Calculated properties

MnFe2Ge [Fm-3m]; HSE; average DOS within approximately ±0.2 eV of the Fermi level: 0.702 states/eV per atom; spin polarisation near the Fermi level: -58.71 %; largest local magnetic moment (spin contribution): 3.049 Bohr magnetons
KFeAgF6 [C2, no. 5]; r²SCAN; V/N: 17 A^3/atom
ordered Ge0.25Si0.75 [Pm, no. 6], neutral Va(Si) (site 2 of 12), cell size N_atoms = 32; GGA-PBEsol; mean radial shift ⟨Δr⟩ of the defect's first neighbours (negative if inward): 0.388 Å; largest displacement of a host atom: 0.703 Å
ScGe3(001) surface [Cmcm, no. 63], 9.5-Å-thick slab; GGA-PBEsol; average DOS within approximately ±0.2 eV of the Fermi level: 0.485 states/eV per atom
roterbärite (CuPdBiSe3), (001) surface, 13.3-Å-thick slab; PET-OMat-S+D3(BJ) (machine-learned potential); specific surface energy: 0.5 J/m²
coldwellite (Pd3Ag2S); r²SCAN; average DOS within approximately ±0.4 eV of the Fermi level: 0.325 states/eV per atom
Y8As4PSe3 [R-3m, no. 166], neutral O(i), cell size N_atoms = 32; r²SCAN; average DOS within approximately ±0.4 eV of the Fermi level: 0.224 states/eV per atom
ZnSn4(010) surface [Ccce, no. 68], 11.8-Å-thick slab; WC; E_vac − EF: 3.8 eV
Cd5ZnS4Se2 [Pmm2], neutral Zn-on-Cd antisite (next to 3 S and 1 Se), 24-atom cell, from the pure elements; r2SCAN+D3(BJ); formation enthalpy: -0.2 eV
Ag6SnSb [P4/mmm, no. 123], Mg(Sn), 1-in-4 replacement; GGA-PBEsol (remark: doubtful); energy of substitution: -0.4 eV
NdRh2B2C [I4/mmm, no. 139]; r²SCAN; V/N: 13 A^3/atom
Hf2Ni2AlSb [Fdd2]; CAM-B3LYP; theoretical widest band gap in the vicinity of the Fermi level: 2.838 eV; theoretical HOMO-LUMO energy gap ΔEHL: 2.838 eV
CuHgO2 [C2/m], (010) surface, 6.0 Å film; MACE-MPA-0 (machine-learned potential); specific surface energy: 1.0 J/m²
La3NbO7 [Cmcm, no. 63]; mBJ; theoretical E_gap: 3.7 eV; vs lab value: La3NbO7 (phase not stated): band gap = 3.9 eV (powder)
Ga3Al4BN8 [Cm, no. 8], neutral Va(N) (site 2 of 6), supercell size: 48 atoms, reference: pure elements; PET-OMat-S (machine-learned potential); formation enthalpy: 2.8 eV
NiAu2In [P4/mmm, no. 123]; r²SCAN; a: 4.052 Å; c: 4.002 Å
EuCuGa3(100) surface [I4mm, no. 107], 6.3-Å-thick slab; HSE (remark: not the ground state; doubtful: it includes the strain energy of another functional's geometry); specific surface energy: 1.0 J/m²
CaNi4Si2(001) surface [P4_2/mnm, no. 136], 3.6-Å-thick slab; MACE-MPA-0 (machine-learned potential); specific surface energy: 1.6 J/m²
Zr2Ta2WC5 [C2/m, no. 12], neutral H(i), supercell size: 30 atoms, reference: pure elements; rev-vdW-DF2 (remark: doubtful: it includes the strain energy of another functional's geometry); formation enthalpy: 1.6 eV
MnFeNi2(11-20) surface [R3m, no. 160], 6.1-Å-thick slab; GGA-PBEsol (remark: doubtful); specific surface energy: 2.8 J/m²
Cu3SbTe4 [I-42m, no. 121], Ag(Cu) (site 2 of 2), 1-in-12 replacement; HSE (remark: doubtful: it includes the strain energy of another functional's geometry); energy of substitution: 0.3 eV
Ga2Al4AsSb5 [C2, no. 5], Ge(Sb) (site 2 of 5), 1-in-15 replacement; LDA; theoretical widest band gap in the vicinity of the Fermi level: 0.645 eV; theoretical HOMO-LUMO energy gap ΔEHL: 0.000 eV
Li2Ta3N5 [C2/m, no. 12], Nb(Ta) (site 2 of 3), dopant: Nb, 8.33%; PBEsol+DMFT; maximum dynamically screened moment of a d shell in the paramagnetic state: 0.045 Bohr magnetons; largest instantaneous d-shell magnetic moment: 1.583 Bohr magnetons
rhombohedral LaAlO3, Pb(La), 1-in-8 replacement; HSE; theoretical widest band gap in the vicinity of the Fermi level: 4.472 eV; theoretical HOMO-LUMO energy gap ΔEHL: 0.809 eV; total spin magnetic moment of the cell: 1 Bohr magnetons; largest local magnetic moment (spin contribution): 0.204 Bohr magnetons; vs lab value: undoped LaAlO3 (perovskite, R-3c): band gap = 5.6 eV